According to PET-OMat-S (machine-learned potential), the (100) surface of rutile VO2 (P42/mnm) (4.6 Å film) has an E_surf of 1.0 J m-2.
At the PBE+D3(BJ) level, a 2D slab of TaSnS4 (P2/m) (thickness 1 layer) shows a cleavage energy E_cl of 0.4 J m-2.
According to GGA-PBE, a (100) film of TiNiSi2 (about 8 Å thick (on the ordered crystal's own axes)) has a cell length a of 4.986 Å, a length of lattice vector b of 5.524 Å, an average nearest-neighbor distance of 2.403 Å and a thickness t measured between outermost atomic centres of 5.983 Å.
According to GGA-PBE, Al6PN2As3 (P31m) has a G_VRH of 48.88 GPa, a Young's modulus (Voigt–Reuss–Hill average) of 124.4 GPa, a maximum zone-centre phonon frequency ω_max of the modelled cell of 607.1 cm^-1, an E_mix (ref. Al2PAs and Al2NAs, both P3m1) of -28.38 meV per atom, a ν_VRH of 0.272 and a hardness (Vickers, empirical estimate) of 7.380 GPa.
According to HSEsol, neutral sulfur on the tungsten site (S_{W}) in a sheet of WS2 (periodic cell with 36 atoms) has a CBM depth below vacuum of 4.8 eV.
According to GGA-PBE, a neutral tungsten vacancy (V_{W}) in a sheet of WSe2 (periodic cell with 36 atoms) has a thickness t measured between outermost atomic centres of 3.381 Å, an average outward movement of the atoms coordinating the defect site of 0.009 Å and a maximum displacement of a host atom from its unrelaxed position of 0.066 Å.
At the rVV10 level, a 2D slab of MoSeTe (Pnma) (N = 3 layers) shows a cleavage energy E_cl of 0.4 J m-2.
According to PBE+D3(BJ), tellurium on the selenium site (Te_{Se}) in TiSnS3Se (P3m1) (1/4 substitution) has a cell length a of 3.567 Å, a c-axis length of 11.86 Å, an average bond length at the dopant site (3 nearest neighbors) of 2.801 Å and a change in average atomic volume of 1.884 %.